r2SCAN + SOC run on VTeSe4 in C2/m, monoclinic finished: m_orb(V) for M ∥ [−0.22 0 1] = -0.028 Bohr magnetons
r2SCAN with HSE06 band edges run on Ba2LaAg5S6 in C2/m, monoclinic, manganese substitutional on lanthanum finished: (0/-) thermodynamic transition level above the valence band edge = 0.40 eV, (0/-) thermodynamic transition level below the conduction band edge = 1.85 eV
r2SCAN run on SrBiTeO6 in P-31c, trigonal finished: E_above_hull = 66 meV/atom, cohesion energy = 4.21 eV per atom, formation energy with SOC = -1.553 eV per atom
r2SCAN + SOC run on YAsTe in Pnma, orthorhombic, p-type transport (remark: The undoped crystal's own electrons and holes change the coefficient by 10 μV/K or more up to 10²¹ per cm³ at 300 K, up to 10²¹ at 600 K and up to 10²¹ at 900 K, and the second set's often at heavier doping and lower temperature too. Those values, of which some even have their sign reversed, hang on the overlap, and on giving electrons and holes the same relaxation time. r2SCAN can close a real gap. HSE06 gives these bands no gap) finished: S (600 K, doping 1e+21 cm⁻³) = 1 μV/K
r2SCAN run on CaAlSiO4(OH) in P212121 finished: NLO coefficient d_powder = 0.05 pm/V, maximum SHG coefficient d for parallel pump and harmonic polarizations = 0.07 pm/V, Miller's delta = 0.006 pm/V
r2SCAN run on Sc2Rh5CuB2 in P4/mbm finished: b* value = 3, CIELAB chroma C* = 3
r2SCAN + SOC run on Zr2FeNiIr2Al2 in P-4m2, tetragonal finished: μ_orb of Fe (spins ∥ c) = 0.043 Bohr magnetons, Fe orbital moment for magnetization along the a axis = 0.044 Bohr magnetons
r2SCAN + SOC run on W3Se2S4 in P3m1, trigonal, mobile electrons (remark: The undoped crystal's own electrons and holes change the coefficient by 10 μV/K or more up to 10¹⁸ per cm³ at 900 K, and the second set's often at heavier doping and lower temperature too. Those values hang on the gap, and on giving electrons and holes the same relaxation time. r2SCAN usually makes a gap too narrow. HSE06 gives these bands a gap of 1.06 eV) finished: maximum power factor divided by relaxation time at room temperature = 12 ×10¹⁰ W/(m K² s), maximum power factor divided by relaxation time at 600 K = 34 ×10¹⁰ W/(m K² s), maximum power factor divided by relaxation time at 900 K = 57 ×10¹⁰ W/(m K² s)
DD-RSH-CAM run on RhPSe in P2_13, cubic, hydrogen interstitial finished: (+/-) thermodynamic transition level above the valence band edge = 1.03 eV, (+/-) thermodynamic transition level below the conduction band edge = 0.63 eV
r2SCAN+rVV10 shifted to the HSE06 gap run on C16H15 in P-1, triclinic finished: refractive index n (λ = 589 nm) = 1.60
r2SCAN + SOC run on Sr2Mn3As2O2 in I4/mmm finished: magnetocrystalline anisotropy coefficient = 0.23 MJ/m³, magnetic anisotropy energy (MAE) = 0.078 meV per magnetic atom
r2SCAN run on Sr4Pt4Si in P4_2/n, tetragonal finished: principal component of the electric field gradient at the platinum site = -23.9 ×10²¹ V/m², ηQ(Pt) = 0.60
r2SCAN with HSE06 band edges run on Sr2BiScO6 in P21/c, W on Bi's site, in the growth that favours it most finished: E_form (EF at midgap) = -0.90 eV
r2SCAN run on ZrCr2 in Cmcm, orthorhombic finished: lowest plasmon excitation energy = 9.24 eV, hyperbolic bandwidth = 0.00 eV
r2SCAN + SOC run on Li4MoBr6F in F-43m, cubic finished: magnetocrystalline anisotropy coefficient = -0.0028 MJ/m³, magnetic anisotropy energy (MAE) = -0.0054 meV per magnetic atom
r2SCAN run on NaCu6Se4 in R-3m finished: lowest plasmon excitation energy = 1.11 eV, width of the transparent region above the plasmon frequency = 0.00 eV